Crystal & Space group & Method & Remark & Enthalpy of mixing ΔH$_{mix}$ from the Pm$\bar{3}$m end members GdAg and LiAg [meV per atom] \\
\hline
cubic Li$_{3}$GdAg$_{4}$ & Im$\bar{3}$m, No. 229 & PET-OMat-S (machine-learned potential) & doubtful: the cell and its end members may not have kept one structure & 109.6 \\